First-principles data

The recoil ejection of AlCl from the surface of Cl/Al(111) at a coverage of 3.6 atoms/nm² (kick along the outward normal to the group fragment of 1 Al and 1 Cl as a whole with ligands that it shared with its neighbours, which has 8 Al-Al and 1 Cl-Al bonds to the surface and whose Al lies 3.55 Å below the highest atom, 0.83 nm² cell at 0 K, one trajectory after a recoil of 4.001 eV) was studied in r²SCAN molecular dynamics, where its kinetic energy of the fragment of 1 Al and 1 Cl along the normal (at 15.56 fs) equals 3.67 eV, its kinetic energy of the fragment of 1 Al and 1 Cl along the normal (at 31.5 fs) equals 2.99 eV, its kinetic energy of the fragment of 1 Al and 1 Cl along the normal (at 47.99 fs) equals 2.27 eV, its kinetic energy of the fragment of 1 Al and 1 Cl along the normal (at 69.96 fs) equals 1.55 eV, its kinetic energy of the fragment of 1 Al and 1 Cl along the normal (at 93.29 fs) equals 1.10 eV and its kinetic energy of the fragment of 1 Al and 1 Cl along the normal (at 124.46 fs) equals 0.73 eV.